## U2O3Cl4 in C2/m
r²SCAN+rVV10 results
U–O nearest-neighbor distance: 2.04 Å
U–Cl nearest-neighbor distance: 2.57 Å

## BaScSi in P4/nmm
r²SCAN results
Sc–Si nearest-neighbor distance: 2.78 Å
Ba–Si nearest-neighbor distance: 3.50 Å

## Rb3NaMg2Br8 in P-3m1
r²SCAN+rVV10 results
Mg–Br nearest-neighbor distance: 2.42 Å
Na–Br nearest-neighbor distance: 2.84 Å
Rb–Br nearest-neighbor distance: 3.25 Å

## CsAuCl3 in Pm-3m
r²SCAN+rVV10 results
Au–Cl nearest-neighbor distance: 2.55 Å
Cs–Cl nearest-neighbor distance: 3.61 Å